DFT results

1. Si-I, F-Pt pair (Fᵢ–Pt_{Si}), charge 0, spin 1/2, about Cs symmetry, nucleus: Si with 4 Si at 2.34 to 2.37 Å, 4.02 Å from the atom with the most spin, mean of 2 alike: r2SCAN on HSE06 geometries (remark: sensitive to the k-mesh) Voronoi spin population of the atom 0.023 electrons
2. alpha-quartz SiO₂, Ga-C pair (Ga_{Si}–C_{O}), charge -1, spin 1, about C1 symmetry, nucleus: Si with 3 O at 1.62 to 1.63 Å and 1 C at 1.77 Å, 1.77 Å from the atom with the most spin: PBEsol on HSE06 geometries Voronoi spin population of the atom 0.076 electrons
3. monoclinic HfO₂ [P2₁/c, no. 14], H-F pair (Hᵢ–F_{O}), charge -1, spin 1/2, on the O site with 3 Hf at a mean 2.08 Å, about C1 symmetry, nucleus: Hf with 7 O at 2.07 to 2.30 Å, 3.25 Å from the atom with the most spin: DD-PBE0 on HSE06 geometries (remark: this charge is never the stable one) Voronoi spin population of the atom 0.203 electrons
4. zinc-blende SiGe [F4̄3m, no. 216], H-B pair (Hᵢ–B_{Ge}), an ordered alloy, charge -1, spin 1/2, about C3v symmetry, nucleus: Si with 1 H at 1.75 Å and 3 Ge at 2.37 Å, with the most spin: r2SCAN on HSE06 geometries (remark: this charge is never the stable one; probably depends on the cell's size) Voronoi spin population of the atom 0.234 electrons
5. beta-Si₃N₄, Al substitutional on Si, charge 0, spin 1/2, about Cs symmetry, nucleus: Si with 4 N at 1.73 to 1.74 Å, 4.25 Å from the atom with the most spin, mean of 2 alike: HSE06 Voronoi spin population of the atom 0.000 electrons
6. HfZrO4 [Pc], F on O's site next to a vacancy of O, polar orthorhombic phase, Hf and Zr in alternate (001) planes, charge 0, spin 1/2, on the O site with 2 Hf and 1 Zr at a mean 2.11 Å and the O site with 2 Hf and 2 Zr at a mean 2.19 Å, about C1 symmetry, nucleus: F with 2 Hf at 2.19 to 2.28 Å, 1 Zr at 2.31 Å and 1 O at 2.50 Å, part of the defect, 5.12 Å from the atom with the most spin: PBEsol on HSE06 geometries Voronoi spin population of the atom 0.006 electrons
7. 4H-SiC [P6₃mc, no. 186], vacancy-Cl pair (Vac_{Si}–Cl_{C}), 4H polytype, charge +1, spin 1, on the hexagonal site of Si and the quasi-cubic site of C, about Cs symmetry, nucleus: Si with 4 C at 1.83 to 1.91 Å, 3.18 Å from the atom with the most spin, mean of 2 alike: HSE06 Voronoi spin population of the atom 0.003 electrons, PAW-sphere s spin population of the atom -0.002 electrons, net p-electron spin within the atom's projector augmented-wave sphere -0.005 electrons, integrated d spin density inside the atomic PAW sphere 0.006 electrons
8. monoclinic ZrO₂ [P2₁/c, no. 14], Fe substitutional on Zr, charge +1, spin 5/2, about C1 symmetry, nucleus: Zr with 7 O at 2.04 to 2.29 Å, 3.15 Å from the atom with the most spin: r2SCAN on HSE06 geometries Voronoi spin population of the atom 0.000 electrons
9. tetragonal SrTiO3 [I4/mcm], vacancy of Sr, charge -1, spin 1/2, about C1 symmetry, nucleus: O with 2 Ti at 1.88 to 2.07 Å and 2 Sr at 2.65 to 2.71 Å, 2.74 Å from the atom with the most spin, mean of 2 alike: r2SCAN on HSE06 geometries (remark: this charge is never the stable one; some of the distortion may be the host's own) Voronoi spin population of the atom 0.035 electrons
10. diamond-cubic Ge [Fd3̄m, no. 227], Ge self-interstitial, at the measured lattice, charge +1, spin 1/2, about Cs symmetry, nucleus: Ge with 5 Ge at 2.41 to 2.82 Å, 5.13 Å from the atom with the most spin: PBEsol on HSE06 geometries (remark: this charge is never the stable one) Voronoi spin population of the atom 0.041 electrons
11. bixbyite In₂O₃, Co substitutional on In, charge 0, spin 2, on the In site with 6 O at a mean 2.18 Å, about S6 symmetry, nucleus: Co with 6 O at 2.06 to 2.08 Å, part of the defect and with the most spin: r2SCAN on HSE06 geometries Voronoi spin population of the atom 3.104 electrons
12. α-Al₂O₃, Sn substitutional on Al, charge 0, spin 1/2, about C3 symmetry, nucleus: O with 4 Al at 1.82 to 2.00 Å, 4.21 Å from the atom with the most spin, mean of 3 alike: r2SCAN on HSE06 geometries (remark: this charge is never the stable one) Voronoi spin population of the atom 0.006 electrons